DFT results

crystal & system & theory & remark & result \\
\hline
Ni segregant at the coincidence interface between Ir(111) and β-Si₃N₄(0001) & 1.60 nm² of interface per solute atom, surface cell ratio 25:3, relative rotation 30°, residual Si₃N₄ strain 3.2% / 3.2% & DFT (r2SCAN) & not checked against measurements; an idealized interface, with no sites tried inside the Si3N4; the fracture surfaces are metastable & free-surface segregation energy of a solute from a substitutional site in bulk Ir to the Ir fracture surface (negative if bound) -0.28 eV \\
Sn at the Σ5 (310)[001] symmetric tilt grain boundary in fcc Ir & one solute atom per 0.94 nm² & DFT (r2SCAN) & not checked against measurements & energy change on moving the solute from a substitutional site in bulk Ir to its most stable site on either fracture surface -3.09 eV \\
Ta at the Ir(111)/TiN(111) coincidence interface with N-terminated TiN & 1.02 nm² of interface per solute atom, surface cell ratio 16:13, relative rotation 13.9°, residual TiN strain 0.8% / 0.8% & DFT (r2SCAN) & not checked against measurements; an idealized interface, with no sites tried inside the TiN & free-surface segregation energy of a solute from a substitutional site in bulk Ir to the Ir fracture surface (negative if bound) -0.88 eV \\
Mo at the coincidence interface of Ir(111) with Al-terminated α-Al2O3(0001) & one solute atom per 0.77 nm², matched at 3:1 surface cells, rotated by 30°, Al2O3 strained by -1.1% and -1.1% & DFT (r2SCAN) & not checked against measurements; an idealized interface, with no sites tried inside the Al2O3; the cell's two interfaces act on each other across the thin layer & free-surface segregation energy of a solute from a substitutional site in bulk Ir to the Ir fracture surface (negative if bound) -0.33 eV \\